{"formula": "Zr2P", "sg": "Pnma, no. 62", "xc": "DFT (r2SCAN)", "formation enthalpy [eV/atom]": -1.18}
{"formula": "FeV2Se4", "sg": "C2/m", "xc": "r2SCAN+rVV10", "magnetic moment [μ_B/atom]": 0.00}
{"formula": "Pa4Ta4N11", "sg": "Pm, no. 6", "xc": "DFT (r2SCAN)", "average volume per atom [Å³/atom]": 13.0}
{"formula": "CsNiO3", "sg": "P6_3/mmc, no. 194", "xc": "r2SCAN+U", "magnetic moment [μ_B/atom]": 0.20}
{"formula": "Ba3Tl2Pb7", "sg": "C2/m", "xc": "DFT (r2SCAN)", "magnetic moment [μ_B/atom]": 0.00}
{"formula": "MnPd2Sn3", "sg": "P-4m2, no. 115", "xc": "DFT (r2SCAN)", "ρ_calc [g/cm³]": 8.11, "decomposition energy (negative if stable) [meV atom⁻¹]": -4, "cohesion energy [eV/atom]": 3.89, "density of states at the Fermi energy [per eV per atom]": 0.33}
{"formula": "BaAg2ZrS4", "sg": "I222, no. 23", "xc": "hybrid DFT (HSE06)", "average volume per atom [Å³/atom]": 25.6}
{"formula": "gamma-InSe", "sg": "R3m", "case": "start: HSE06", "xc": "GW (G0W0@HSE06)", "theoretical E_g [eV]": 1.42, "measured": "band gap 1.29 eV (γ)"}